{"formula": "ε-cobalt monosilicide", "case": "Cd-for-Co substitution", "xc": "RPBE", "remark": "not checked against measurements", "lowest principal value of the force dipole tensor (positive when it dilates the crystal) [eV]": 15.0, "P2, elastic dipole tensor eigenvalue with P1 ≤ P2 ≤ P3 (positive for expansion) [eV]": 15.0, "largest principal value of the elastic dipole tensor (positive for lattice expansion) [eV]": 19.5}
{"formula": "rutile GeO2", "sg": "P42/mnm", "case": "Y on Ge's site, in its lowest form at each charge", "xc": "DD-r2SCAN", "remark": "the supercell may bias an open shell's anisotropy; not checked against measurements", "lowest eigenvalue of the elastic dipole tensor in charge state +1, with the Fermi level at the VBM (positive for lattice expansion) [eV]": 24.6, "middle eigenvalue of the elastic dipole tensor, charge state +1, EF at the valence band maximum (positive for lattice expansion) [eV]": 30.4, "largest principal value of the elastic dipole tensor in charge state +1 with the Fermi level at the VBM (positive for lattice expansion) [eV]": 39.8}
{"formula": "zinc-blende ZnS", "sg": "F-43m, no. 216", "case": "zinc divacancy, ground-state configuration in each charge state", "xc": "DD-r2SCAN", "remark": "not checked against measurements", "lowest eigenvalue of the elastic dipole tensor in charge state -2, with the Fermi level at the VBM (positive for lattice expansion) [eV]": -9.6, "middle eigenvalue of the elastic dipole tensor, charge state -2, EF at the valence band maximum (positive for lattice expansion) [eV]": -3.0, "largest principal value of the elastic dipole tensor in charge state -2 with the Fermi level at the VBM (positive for lattice expansion) [eV]": -1.9}
{"formula": "InGaZnO4 (IGZO)", "sg": "P2/m, no. 10", "case": "interstitial O, ordered cation distribution, stable (not metastable) configuration for each charge state", "xc": "DFT-r2SCAN", "remark": "not checked against measurements", "lowest principal elastic dipole moment at charge 0 (positive sign: defect expands the lattice) [eV]": 6.7, "median of the three elastic dipole tensor eigenvalues for the defect with charge 0 (positive when the crystal tends to expand) [eV]": 7.7, "elastic dipole tensor, max. principal value (q = 0, > 0 for expansion) [eV]": 17.3}